We ran DFT-r2SCAN on the (10-10) face of Co (cobalt) in #191 (thickness t = 11.2 Å) and found that its net magnetization is 1.80 μB per atom.
We ran PBE0 on LiYW2O8 (lithium yttrium tungstate) in #13 and found that its calculated largest energy gap near the Fermi level is 5.855 eV and its calculated E_gap (HOMO-LUMO) is 5.855 eV.
When V(Zn)[0] (site 2 of 2) in a sheet of Zn2In2S5 (relative to the pure elements, supercell of 36 atoms) is calculated with DFT-r2SCAN, the E_f is 1.07 eV.
We ran r2SCAN+SOC on Nb(W) in Zr2WMo3 in #166 (1-in-4 replacement) and found that its energy of substitution is 0.08 eV.